Computed values

rhombohedral TiCl2 (titanium dichloride) (space group R3m, no. 160), ultrathin sheet, 1 layer by PBEsol+DMFT → largest local d moment surviving at long times in the paramagnet 0.057 μ_B, maximum instantaneous local moment of a d shell 1.554 μ_B
monoclinic Li2CrCl4 (space group C2/c, no. 15) by PBEsol+DMFT (remark: not the ground state) → largest local d moment surviving at long times in the paramagnet 3.957 μ_B, maximum instantaneous local moment of a d shell 4.006 μ_B
tetragonal Sr2MnFeO6 (space group P4/mmm, no. 123), neutral missing O atom (v_{O}) (next to 1 Fe and 1 Mn), 40-atom cell by PBEsol+DMFT → largest local d moment surviving at long times in the paramagnet 4.295 μ_B, maximum instantaneous local moment of a d shell 4.378 μ_B
rhombohedral Zn2CrAl3O8 (space group R-3m, no. 166), Co incorporated on the Cr sublattice (Co_{Cr}), 1 in 4 by PBEsol+DMFT → largest local d moment surviving at long times in the paramagnet 3.751 μ_B, maximum instantaneous local moment of a d shell 3.780 μ_B
hexagonal La2RuCo3(10-10) surface (space group P63/mmc, no. 194), 4.4 Å film by PBEsol+DMFT → largest local d moment surviving at long times in the paramagnet 1.027 μ_B, maximum instantaneous local moment of a d shell 1.649 μ_B, ratio of the quasiparticle effective mass to the band mass 2.081
trigonal IrCo4Ni3 (space group P3m1, no. 156) by PBEsol+DMFT → largest local d moment surviving at long times in the paramagnet 0.872 μ_B, maximum instantaneous local moment of a d shell 1.647 μ_B, ratio of the quasiparticle effective mass to the band mass 2.115
M-gadolinium niobate, Cu incorporated on the Nb sublattice (Cu_{Nb}), 12.5% Cu by PBEsol+DMFT → largest local d moment surviving at long times in the paramagnet 0.018 μ_B, maximum instantaneous local moment of a d shell 0.899 μ_B
rhombohedral TaVCrC2(11-20) surface (space group R3m, no. 160), 4.5 Å film by PBEsol+DMFT → largest local d moment surviving at long times in the paramagnet 0.443 μ_B, maximum instantaneous local moment of a d shell 1.971 μ_B, ratio of the quasiparticle effective mass to the band mass 1.233
Hf4CoAg (space group P4/mmm), Cu substituting for Ag, 1 in 4 by PBEsol+DMFT → largest local d moment surviving at long times in the paramagnet 0.543 μ_B, maximum instantaneous local moment of a d shell 1.512 μ_B
Hf5Ti2C7 (space group C2/m), neutral C vacancy (site 4 of 4), 42-atom cell by PBEsol+DMFT → largest local d moment surviving at long times in the paramagnet 0.034 μ_B, maximum instantaneous local moment of a d shell 1.485 μ_B
rhombohedral YCuF6 (space group R-3, no. 148) by PBEsol+DMFT → largest local d moment surviving at long times in the paramagnet 1.789 μ_B, maximum instantaneous local moment of a d shell 1.838 μ_B
tetragonal RhCo2Pt (space group P4/mmm, no. 123), neutral missing Pt atom (v_{Pt}), 32-atom cell by PBEsol+DMFT → largest local d moment surviving at long times in the paramagnet 1.311 μ_B, maximum instantaneous local moment of a d shell 1.833 μ_B
trirutile WV2O6 by PBEsol+DMFT → largest local d moment surviving at long times in the paramagnet 1.906 μ_B, maximum instantaneous local moment of a d shell 2.151 μ_B
tetragonal YMnGe(100) surface (space group P4/nmm, no. 129), 11.8 Å film by PBEsol+DMFT → largest local d moment surviving at long times in the paramagnet 2.622 μ_B, maximum instantaneous local moment of a d shell 3.036 μ_B
tetragonal TiHg2Cd (space group P4/mmm, no. 123) by PBEsol+DMFT → largest local d moment surviving at long times in the paramagnet 0.901 μ_B, maximum instantaneous local moment of a d shell 1.989 μ_B
Fe6PdNi5 (space group Cmmm), (010) surface, 5.3 Å film by PBEsol+DMFT → largest local d moment surviving at long times in the paramagnet 2.722 μ_B, maximum instantaneous local moment of a d shell 2.867 μ_B